First-principles data

RhKSSe (R3m) by PBEsol => elastic Debye temperature 301.2 K
Al4CuRh (P3m1) by r2SCAN => density of states within about 0.2 eV of the Fermi level 0.379 states/eV per atom, Drude plasma energy (mean over directions) 6.713 eV, Drude plasma energy (in the basal plane) 6.688 eV, Drude plasma energy (along c) 6.764 eV, resistivity times mean free path, ρλ (mean over directions) 10.01 10⁻¹⁶ Ω m², resistivity times mean free path, ρλ (in the basal plane) 10.03 10⁻¹⁶ Ω m²
PtNb (Amm2) by MACE-MPA-0 (machine-learned potential) => volume 16.9 Å³ per atom
Mo2Si (I4/mcm) by PET-MAD-S 1.6 (machine-learned potential) => volume 14.3 Å³ per atom
Hg4OTe3 (P3m1) by r2SCAN (remark: without LO-TO splitting) => highest zone-center phonon 404 cm⁻¹
Ir2W (Cmcm), using the WNi2 cell parameters by MS2 => density of states within about 0.2 eV of the Fermi level 0.544 states/eV per atom
Al4Ga2P3As3 (P3m1) by LDA => electron effective mass 0.29 electron masses
Ge3Se4O2 (P1) by GW (G0W0 from r²SCAN) => theoretical smallest direct gap 2.869 eV
Al3Cu2Sr (P6/mmm), using the SrAg2Al3 cell parameters by PBEsol => resistivity from phonons at 300 K (in the basal plane) 16.74 μΩ cm, resistivity from phonons at 300 K (along c) 12.45 μΩ cm, electron-phonon coupling constant λ 0.366, electrons' mean free path at 300 K 10.46 nm
Al4CdSb4Te (R3m) by r2SCAN (remark: doubtful) => electron effective mass 0.18 electron masses
CdZnSeTe (P3m1), -3% biaxial strain in the (0001) plane by PET-MAD-S 1.6 (machine-learned potential) => energy relative to the unstrained cell 14.28 meV/atom, mean in-plane stress, positive in tension -2.753 GPa
InGaAl4Te6 (Cm) by r²SCAN+D3(BJ) => mean distance from Ga to its 4 nearest neighbours 2.648 Å, mean distance from In to its 4 nearest neighbours 2.790 Å
phi-In2Ag (I4/mcm), under 1 GPa pressure by HSE06 (remark: without LO-TO splitting) => highest zone-center phonon 182 cm⁻¹
PtK2S2 (Immm), under biaxial strain of +2% in the (010) plane by mBJ => theoretical band gap 1.91 eV
In2Cd2Zn3S8 (F222) by r2SCAN => volume 23.2 Å³ per atom
Ru2GeO (R3m) by HSE06 => formation energy -0.19 eV per atom